Within r²SCAN ΔSCF on r²SCAN+rVV10 geometries, a surface Ir atom (bonded to 5 O; 1.3 Å below the surface's top heavy atom; one of 6 alike) of bare IrO2(110) (remark: its lab check passed, but had no case like this; the thin slab distorts) is found to have an Ir 4f7/2 binding energy shift relative to the substrate peak of -0.54 eV, an initial-state part of BE(Ir 4f7/2) − BE(substrate Ir 4f7/2) of -0.52 eV and an Ir 4f7/2 final-state shift vs. the substrate line of -0.02 eV.